h-BN, B$_{\mathrm{N}}$–Va$_{\mathrm{N}}$ center, at the measured lattice, charge 0, spin 1/2, about Cs symmetry, nucleus: N with 3 B at 1.44 to 1.45 Å, 3.59 Å from the atom with the most spin, mean of 2 alike
functional: hybrid DFT (HSE06)
¹⁴N A-tensor eigenvalue of smallest magnitude: 1.74 MHz
¹⁴N principal hyperfine coupling constant (middle by magnitude): 1.76 MHz
largest-magnitude principal component of the nitrogen-14 hyperfine interaction: 4.09 MHz
core contribution to A$_{iso}$(¹⁴N): -0.65 MHz

sinoite (Si$_{2}$N$_{2}$O), P$_{\mathrm{Si}}$–P$_{\mathrm{Si}}$ center, charge -1, spin 1/2, about C1 symmetry, nucleus: N with 2 Si at 1.71 to 1.74 Å and 1 P at 1.73 Å, 1.73 Å from the atom with the most spin
functional: hybrid DFT (HSE06)
remark: this charge is never the stable one
¹⁴N A-tensor eigenvalue of smallest magnitude: -0.82 MHz
¹⁴N principal hyperfine coupling constant (middle by magnitude): -1.81 MHz
largest-magnitude principal component of the nitrogen-14 hyperfine interaction: 8.21 MHz
core contribution to A$_{iso}$(¹⁴N): -2.70 MHz